First-principles data

HSE predicts that Zn on Hf's site near the interface of amorphous HfO2 on amorphous In3GaZn2O8 (1.7 Å into the amorphous HfO2 from interface 2, at a site bonded to 6 O) (remark: one site in one model) has a net spin magnetic moment in charge state -2 of 0.00 μ_B, a Zn–O bond length, the shortest bond of the Zn atom, in charge state -2 of 1.917 angstrom and a q_IAO(Zn), charge state -2 of 1.51 e.

HSE predicts that oxygen vacancy with incorporated chlorine near the interface between amorphous HfO₂ and the amorphous SiO₂ beneath it (in the amorphous HfO₂, 1.2 Å away from interface 1) (remark: one site in one model) has a net spin magnetic moment in charge state +1 of 0.00 μ_B, a Cl–Hf bond length, the shortest bond of the Cl atom, in charge state +1 of 2.596 angstrom and a q_IAO(Cl), charge state +1 of -0.32 e.

HSE predicts that a Ga-site vacancy close to the SiO₂/GaN(1-100) interface (1.5 Å into the GaN from interface 2, site bonded to 4 N) (remark: one site in one model; the defect moves or rebonds away from this site) has a net spin magnetic moment in charge state +1 of 0.00 μ_B and a d(N–N), shortest across the vacancy in the +1 charge state of 1.11 angstrom.

HSE gives substitutional nitrogen (N_O) near the interface in an amorphous HfO₂-on-InGa₃Zn₂O₈ stack, both layers amorphous (d = 1.9 Å from interface 1 into a-HfO₂, first shell 3 Hf / 1 Zn) (remark: one site in one model) a net spin magnetic moment in charge state +4 of 1 μ_B, a N–O bond length, the shortest bond of the N atom, in charge state +4 of 1.310 angstrom, a q_IAO(N), charge state +4 of 0.11 e and a Hirshfeld spin population of the most spin-polarized atom, N, charge state +4 of 0.53 μ_B.

HSE gives C on Si's site near the interface of nitrided SiO2 on the polar faces of 4H-SiC (0.9 Å into the amorphous SiO2 from interface 2, the C face, (000-1), of 4H-SiC against nitrided SiO2, at a site bonded to 1 C + 3 O) (remark: one site in one model; its depth differs with its charge) a net spin magnetic moment in charge state -2 of 0.00 μ_B, a C–O bond length, the shortest bond of the C atom, in charge state -2 of 1.198 angstrom and a q_IAO(C), charge state -2 of 0.24 e.

HSE gives As replacing Si near the interface of Si₄O₅N₂ on Si(001) (d = 1.6 Å from interface 2 into a-Si₄O₅N₂, first shell 1 N / 3 O) (remark: one site in one model) a net spin magnetic moment in charge state +1 of 0.00 μ_B, an As–O bond length, the shortest bond of the As atom, in charge state +1 of 1.769 angstrom and a q_IAO(As), charge state +1 of 0.90 e.

HSE predicts that tin on the gallium site with added hydrogen near the interface of a-HfO₂ on a-InGaZnO₄ (in the amorphous InGaZnO₄, 1.2 Å away from interface 1) (remark: one site in one model) has a net spin magnetic moment in charge state 0 of 0.00 μ_B.

HSE predicts that V_Si + 2 H near the HfO₂/Si(001) interface (3.1 Å inside the Si from interface 1, where its top (001) surface meets HfO₂) (remark: one site in one model; the passivant doesn't stay bonded at the defect; its depth differs with its charge) has a net spin magnetic moment in charge state +3 of 1 μ_B and a Hirshfeld spin population of the most spin-polarized atom, Si, charge state +3 of 0.49 μ_B.

HSE06-D3(BJ) on r2SCAN+rVV10 geometries gives free-standing graphene with a trivacancy (69 sheet atoms per periodic cell) a magnetic moment from the integrated net spin density of 1 μ_B.

HSE gives a Ge dangling bond (backed by two Ge and one Si) with added OH near the interface of SiO2 on relaxed Si0.25Ge0.75(001) (0.5 Å into the Si0.25Ge0.75 from interface 2) (remark: one site in one model; the passivant doesn't stay bonded at the defect; the defect moves or rebonds away from this site; its rebonding leaves an atom further out short of a bond) a net spin magnetic moment in charge state -2 of 0.00 μ_B.

HSE gives extra O atom at an interstitial site near the amorphous Al₂O₃/amorphous SiO₂ interface (layer: amorphous Al₂O₃, distance from interface 1: 4.7 Å, bonded atoms: 2 Al + 1 O (charge +1), 3 Al (charge -2)) (remark: one site in one model; its depth differs with its charge) a net spin magnetic moment in charge state +1 of 1 μ_B, a closest-neighbor bond length of the O atom, to another O, charge state +1 of 1.477 angstrom, a q_IAO(O), charge state +1 of -0.46 e and a Hirshfeld spin population of the most spin-polarized atom, O, charge state +1 of 0.51 μ_B.

HSE predicts that an O vacancy with added F near the interface of SiO2 on Si(001) (model 3) (0.3 Å into the Si from interface 1) (remark: one site in one model) has a net spin magnetic moment in charge state -1 of 0.00 μ_B, a F–Si bond length, the shortest bond of the F atom, in charge state -1 of 1.617 angstrom and a q_IAO(F), charge state -1 of -0.55 e.